{"formula": "alpha-OsP₄", "xc": "r²SCAN", "ΔE_f [eV atom⁻¹]": -0.45}
{"formula": "Fe3Rh4Pt", "sg": "Pmma", "xc": "r²SCAN", "ΔE_f [eV atom⁻¹]": -0.13}
{"formula": "PSr₄", "sg": "Pm3̄m", "xc": "r2SCAN+rVV10", "ΔE_f [eV atom⁻¹]": -0.55}
{"formula": "CuF₂Li₃O₂", "sg": "Cmmm", "xc": "r²SCAN", "ΔE_f [eV atom⁻¹]": -2.19}
{"formula": "HfCo3Si2", "sg": "C2/m", "xc": "r²SCAN", "ΔE_f [eV atom⁻¹]": -0.57}
{"formula": "Ba₃Ge₃In₈", "sg": "Immm", "xc": "r²SCAN", "ΔE_f [eV atom⁻¹]": -0.37}
{"formula": "Ir₈MgY₃", "sg": "R3m", "xc": "r²SCAN", "ΔE_f [eV atom⁻¹]": -0.73}
{"formula": "Ca₅InMg₄", "sg": "P4/mmm", "xc": "r²SCAN", "ΔE_f [eV atom⁻¹]": -0.19}